(100) AgCu3 surface in P4/nmm, thickness t = 6.8 Å by r2SCAN → work function 4.2 eV
Sc3RuPd2 in P4/mmm, neutral V_Ru defect, 24-atom supercell by r2SCAN → density of states within about 0.4 eV of the Fermi level 0.536 states/eV per atom
MnPt5P in P4/mmm, neutral V_Mn defect, 28-atom supercell by vdW-DF2 → density of states within about 0.4 eV of the Fermi level 0.590 states/eV per atom, spin polarisation near the Fermi level 26.18 %, net spin moment of the cell 12.83 μB, largest spin moment on one atom 3.797 μB
Mg4In4Sn in I4/mmm, neutral Mg interstitial, 27-atom cell, from the pure elements by PBEsol → formation energy 2.0 eV
BaZn3Ga in I4mm, neutral V_Zn defect (4-fold site), 25-atom supercell, referenced to the pure elements by PET-MAD-S 1.6 (machine-learned potential) → formation energy 0.7 eV
Ca4GeTe4S in I4 by r2SCAN → formation energy -1.6 eV/atom
Zr3Ti2Al3 in C2 by rMS-RPBEl (remark: doubtful: it includes the strain energy of another functional's geometry) → formation energy -0.3 eV/atom
ScAl4N5 in I-4m2, neutral Al interstitial, 50-atom cell by LDA (remark: doubtful) → net spin moment of the cell 0.000 μB, largest spin moment on one atom 0.000 μB
Mg5Sc3 in Cmmm, neutral Mg vacancy (site 3 of 3), 32-atom cell by r2SCAN → mean outward shift of the defect site's first shell of neighbours -0.050 Å, largest shift of a host atom 0.425 Å
Ir4SeO7 in R-3, near configuration by HSE06 → density of states within about 0.4 eV of the Fermi level 0.473 states/eV per atom
Ru7CuAl6 in P4/mmm by PET-OMat-S (machine-learned potential) → bulk modulus 196 GPa
β′-Mg9Si5, Sb_Mg defect (11-fold site), 1 of 18 replaced by MS-PBEl (remark: doubtful: it includes the strain energy of another functional's geometry) → substitution energy 1.4 eV
Cd3ZnS3Te in Cm by HISS → calculated band gap 1.5 eV
Ba2SnTeS6 in Pmn2_1 by PBEsol → mean distance from Sn to its 3 nearest neighbours 2.518 Å
Zr4Sn4Fe2CoNi in P4 by PET-OMat-S (machine-learned potential) → transverse speed of sound in a polycrystal 2.733 km/s, elastic Debye temperature 344.6 K
Cu3SbSe4 in I-42m, Re substituting for Sb, 1 in 4 by r2SCAN+D3(BJ)-ATM → substitution energy 0.9 eV
(100) ScTaO4 surface in Pmn2_1, thickness t = 7.8 Å by LDA → electron affinity 3.2 eV
BaB2SnO6 in R-3, Bi_Sn defect, 1 of 4 replaced by HSE06 → calculated widest gap near the Fermi level 3.248 eV, calculated gap between filled and empty levels 1.093 eV, net spin moment of the cell 1 μB, largest spin moment on one atom 0.213 μB
Nb3WMo4 in P4/mmm by PBEsol → elastic constant C33 428.1 GPa, elastic constant C44 75.09 GPa, Poisson's ratio (Hill average) 0.325
(010) In2Ga3P2Sb3 surface in Cm, thickness t = 8.5 Å by HISS+SOC → ionization energy 5.4 eV
ordered InAs0.6Sb0.4 in C2/m by PBEsol (remark: without LO-TO splitting) → highest zone-center phonon frequency 167 cm-1
CdCl2, neutral V_Cl defect in a sheet, 36-atom supercell by PBEsol → calculated widest gap near the Fermi level 2.572 eV, calculated gap between filled and empty levels 0.412 eV
SnPt3Se8 in P2/m, neutral Pt vacancy (site 2 of 3), 24-atom cell, from the pure elements by rVV10 (remark: doubtful: the cell, or its vacuum, may be too small for this result) → formation energy 3.2 eV
ordered Sc2S0.5Te2.5 in P-1, As_Te defect (site 1 of 3), 1 of 15 replaced by WC → density of states within about 0.4 eV of the Fermi level 0.302 states/eV per atom
Ba4N2F in R-3m, C_N defect, 1 of 8 replaced by HSE06 → substitution energy 2.9 eV
cubic Laves phase NbCr2 by LDA → density of states within about 0.4 eV of the Fermi level 1.172 states/eV per atom
Ru2Ni3PtAl6 in P4/mmm, Ge_Al defect (site 1 of 3), with 8.33% germanium by HSE06 → density of states within about 0.4 eV of the Fermi level 0.240 states/eV per atom
(110) Y2ZnAl surface in P4/mmm, thickness t = 10.0 Å by r2SCAN+SOC (remark: doubtful: it includes the strain energy of another functional's geometry) → surface energy 1.2 J/m2
orthorhombic CaGeO3 perovskite, Cu_Ca defect, 1 of 8 replaced by r2SCAN → net spin moment of the cell 1 μB, largest spin moment on one atom 0.672 μB
GdYNb2O8 in I-4m2 by BEEF-vdW (remark: doubtful: it includes the strain energy of another functional's geometry) → energy of mixing from GdNbO4 and YNbO4 in the I41/amd structure 1.120 meV/atom
Mg5Ta3N8 in R-3m, neutral V_Ta defect, 32-atom supercell, referenced to the pure elements by PBEsol → formation energy 9.0 eV
TaW7 in P-4m2, neutral V_W defect (site 3 of 3), 32-atom supercell by HSE06 → density of states within about 0.4 eV of the Fermi level 0.454 states/eV per atom